| Compound | Symmetry | Theory | Highest longitudinal-optic (LO) polar mode frequency [cm-1] |
|---|---|---|---|
| h-terbium indate | - | r²SCAN | 645 |
| ZnMoTeO₆ | P2₁2₁2, orthorhombic | r2SCAN and r2SCAN+rVV10 | 982 |
| GaAlP₂S₈ | P222, orthorhombic | r2SCAN and r2SCAN+rVV10 | 597 |
| Mg₂Ge₂As₃P | C2, monoclinic | r²SCAN | 381 |
| rhombohedral samarium oxyfluoride | - | r²SCAN | 566 |
| CaBiO₃ | R3, rhombohedral | r²SCAN | 566 |
| Rb2Be2Si2O7 | Pnn2 | r²SCAN | 1195 |
| La₃WO₆Cl₃ | P6₃/m, hexagonal | r²SCAN | 657 |
| SrCrSi₄O₁₀ | P4/ncc, tetragonal | r2SCAN+U and HSE06 | 1286 |
| CrSiF6 | P-1 | r2SCAN+U and HSE06 | 902 |
| YWN₃ | Ama2, orthorhombic | r²SCAN | 1000 |
| potassium amidozincate | P-1, triclinic | r²SCAN | 3476 |
| FeScO₃ | P6₃/mmc, hexagonal | r2SCAN+U and HSE06 | 721 |
| NaCu(IO₃)₃ | P-1, triclinic | r2SCAN and HSE06 | 848 |
| Y₃IrO₆ | R-3, rhombohedral | r²SCAN | 647 |
| Ca₃BiP | Pnma, orthorhombic | r2SCAN and r2SCAN+rVV10 | 345 |
| KMnCl3·2H2O | P-1 | r2SCAN+U and HSE06 | 3581 |